Computed values

HSE06 predicts that the (110) surface of Cu2ZnSiSe2S2 (C2) (ending in half a plane of Se over Cu, from the bulk band edges) has an EA of 4.2 eV.
r2SCAN predicts that the (0001) surface of corundum (Al2O3) (top layer Al, then 3 O, from the bulk band edges) has an EA of -0.5 eV. In the lab, Al2O3 (phase not stated) shows an electron affinity of 1.92 eV.
HSE06 gives the (10-1) surface of triclinic Cs(C2HO4)(C2H2O4)·2H2O (P-1, no. 2) (top layer a half-occupied layer of H, then O, a half-occupied layer of H and Cs, from the bulk band edges) an EA of 1.7 eV.
r2SCAN gives the (0001) surface of trigonal SrRu2O6 (P-31m, no. 162) (top layer a half-occupied layer of Sr, then 3 O, from the bulk band edges) an EA of 2.6 eV.
HSE06 predicts that the (10-10) surface of hexagonal Al6(BO3)5F3 (P6_3/m, no. 176) (top layer a half-occupied layer of F, then 2 O, from the bulk band edges) has an EA of 1.6 eV.
HSE06 gives the (11-20) surface of rhombohedral Cd4SeS3 (R3m, no. 160) (top layer Cd4SeS3, then Cd4SeS3, from the bulk band edges) an EA of 4.6 eV.
r2SCAN gives the (102) surface of triclinic Y3NbO7 (P-1, no. 2) (top layer O, then O and O, from the bulk band edges) an EA of 3.3 eV.
HSE06 predicts that the (01-12) surface of rhombohedral Sr2YSbO6 (R-3, no. 148) (top layer 2 O, then YSb, from the bulk band edges) has an EA of 0.6 eV.
r2SCAN gives the (210) surface of orthorhombic AgBF4 (Pnma, no. 62) (top layer F, then F, F and AgBF, from the bulk band edges) an EA of 4.2 eV.
r²SCAN+U predicts that the (10-2) surface of monoclinic Co2V2O5(SeO3)2 (P2_1/m, no. 11) (top layer 2 O (out of V2O2), then O, 2 V (out of V2O2), 4 O, Co2O, Se, O, O2Se, O2Se, O, Se, Co2O, 4 O and V2O2, from the bulk band edges) has an EA of 5.9 eV.
HSE06 gives the (001) surface of scheelite-type SrMoO4 (I4_1/a, no. 88) (top layer 2 O, then SrMo, from the bulk band edges) an EA of 3.0 eV.
HSE06 predicts that the (10-14) surface of calcite (CaCO3) (top layer O, then CaCO, from the bulk band edges) has an EA of 0.3 eV.